Simulation summary

crystal  space group  case  method  hole effective mass (harmonic mean over directions) [m_0]
YHBrI  P-3m1  2D slab, 3 layers  MS0  1.059